r2SCAN predicts that SrNbWO₆ (P2₁/c) has a formation energy from the elements of -2.84 eV atom⁻¹.

r2SCAN gives YCr₂ZrO₆ (P2₁) a net spin moment of 0.00 Bohr magnetons per atom.

r2SCAN+rVV10 gives Ni₃GeS₅ (P2₁/c) a net spin moment of 0.00 Bohr magnetons per atom.

r2SCAN predicts that Hf5C2 (P-3m1) has a formation energy from the elements of -0.63 eV atom⁻¹.

r2SCAN predicts that Li₃B₄O₆N (Cc) has a bulk modulus B of 200 GPa.

r2SCAN gives Fe₂Rh₃Si (P2/m) a bulk modulus B of 226 GPa.

r2SCAN predicts that Ni₃Pt₂Cu₃ (R3̄m) has a net spin moment of 0.32 Bohr magnetons per atom.

r2SCAN+rVV10 predicts that PdTiS2 (P-3m1) has a density of 5.80 g/cm3, a formation energy with respect to competing phases of 56 meV atom⁻¹, an atomisation energy per atom of 5.00 eV atom⁻¹ and a N(EF) of 0.19 per eV per atom.

r2SCAN gives Ca3Mo9P4 (P63/mmc) an atomic volume of 18.5 Å³/atom.

r2SCAN gives CaNiAl2 (Cmcm) a net spin moment of 0.00 Bohr magnetons per atom.

r2SCAN+rVV10 gives AuTaSbS5 (P-1) an atomic volume of 26.5 Å³/atom.

r2SCAN+rVV10 gives Li₅InTe₄ (P4̄2m) a computed bandgap of 1.04 eV.